{"compound": "pyridine on clean Ti(0001)", "system": "0.84 intact molecules per nm²", "method": "rev-vdW-DF2", "remark": "the same calculation in r2SCAN+rVV10 missed its lab check; the program warned about an electronic state", "adsorption energy E_ads (negative = exothermic) [eV]": -5.09}
{"compound": "BCl3 on clean AlN(10-10)", "system": "1.08 intact molecules per nm²", "method": "rev-vdW-DF2//r2SCAN+rVV10", "remark": "not checked against measurements; at best metastable, as a reacted form is lower in r2SCAN+rVV10", "adsorption energy E_ads (negative = exothermic) [eV]": -0.63}